Calculated properties

CsMoO8ScW (#156) was studied in MACE-MPA-0 (machine-learned potential), where its Voigt–Reuss–Hill shear modulus equals 16.23 GPa, its aggregate Young's modulus Y (VRH) equals 39.18 GPa, its frequency of the highest optical mode at Γ in the computed cell equals 949.4 cm^-1, its ΔE_mix vs. P-3m1 CsScMo2O8 and P-3m1 CsScW2O8 equals -0.356 meV per atom, its Voigt-Reuss-Hill Poisson ratio ν_VRH equals 0.207 and its longitudinal acoustic velocity (polycrystalline average) equals 3.429 km/s.
Within DFT-PBE, a neutral N vacancy (site 2 of 3) in Sc4AlN5 (R-3m) (40-atom cell, from the pure elements) is found to have an E_form of 3.5 eV.